| compound | symmetry | functional | shear modulus [GPa] | Young's modulus [GPa] | Poisson ratio | density [g/cm³] | hydrostatic bulk modulus [GPa] | universal anisotropy index | expt. |
|---|---|---|---|---|---|---|---|---|---|
| Nb5Mo4Ir | P4/mmm | r²SCAN | 79.4 | 214 | 0.35 | 10.4 | 233 | 0.43 | - |
| Al2CS | P-4m2 | r²SCAN | 74.6 | 186 | 0.25 | 2.68 | 122 | 0.85 | - |
| titanium tantalum telluride Ti2TaTe6 | C2/m | r2SCAN+rVV10 | 22.2 | 54.0 | 0.22 | 7.01 | 28.2 | 1.5 | - |
| intermetallic CaRh2Zn4 | P4_2/mnm | r²SCAN | 24.0 | 66.7 | 0.39 | 7.32 | 99.8 | 0.48 | - |
| Sc8CS4 | R-3m | r²SCAN | 53.9 | 134 | 0.24 | 3.36 | 86.3 | 0.06 | - |
| BaNiB2O5 | P1 | r2SCAN+U | 25.5 | 66.7 | 0.31 | 4.21 | 50.7 | 2.5 | - |
| Ge3Te4 | C2/m | r2SCAN+rVV10 | 21.0 | 54.3 | 0.29 | 6.26 | 43.8 | 0.41 | - |
| intermetallic Sr4CaAl9 | R-3m | r²SCAN | 33.5 | 81.1 | 0.21 | 3.02 | 46.4 | 0.45 | - |
| Cu2As2O7 | C2/m | r²SCAN | 39.6 | 103 | 0.30 | 4.76 | 63.0 | 3.2 | Cu2As2O7 (monoclinic): density = 4.67 g/cm³ |
| ScTaPd2Sn2 | Pmn21 | r²SCAN | 58.6 | 153 | 0.30 | 9.10 | 129 | 0.18 | - |
| chromium nitride Cr3N2 | I4/mmm | r²SCAN | 146 | 347 | 0.19 | 6.14 | 187 | 0.45 | - |
| PaNBr | R-3m | r2SCAN+rVV10 | 25.8 | 65.9 | 0.28 | 8.21 | 38.3 | 4.6 | - |
| barium tin oxide BaSn3O4 | P-62c | r²SCAN | 22.8 | 57.5 | 0.26 | 5.93 | 38.1 | 2.4 | - |
| intermetallic Ta5Cu | C2/m | r²SCAN | 63.4 | 172 | 0.36 | 15.7 | 198 | 0.59 | - |
| CaMg5Sn6 | Immm | r²SCAN | 13.9 | 38.2 | 0.37 | 5.00 | 48.6 | 0.68 | - |
| Y6Sb3AsS2 | C2/m | r2SCAN+rVV10 | 49.4 | 122 | 0.24 | 5.59 | 77.2 | 0.86 | - |
| TaMn2Pd9 | P4/mmm | r²SCAN | 69.1 | 183 | 0.33 | 11.5 | 176 | 1.1 | - |
| intermetallic YMg2Zn | Cmcm | r²SCAN | 27.5 | 70.4 | 0.28 | 3.71 | 52.7 | 5.3 | - |
| gallium aluminum vanadium fluoride GaAlVF6 | P312 | r2SCAN+U | 14.1 | 38.2 | 0.35 | 3.29 | 37.0 | 1.3 | - |
| intermetallic ZrZn2In | P4/mmm | r²SCAN | 65.1 | 161 | 0.24 | 7.72 | 101 | 0.13 | - |
| intermetallic ZrPt6Al | P4/mmm | r²SCAN | 92.4 | 246 | 0.33 | 17.3 | 242 | 0.44 | - |
| Ti8C5O3 | R-3m | r²SCAN | 172 | 419 | 0.22 | 5.10 | 250 | 0.01 | - |
| La3SbAs2 | Immm | r2SCAN+rVV10 | 40.1 | 100 | 0.25 | 6.10 | 65.8 | 0.97 | - |
| barium strontium yttrium sulfide Ba2SrYS4 | P2/m | r2SCAN+rVV10 | 36.1 | 90.3 | 0.25 | 4.37 | 60.1 | 1.1 | - |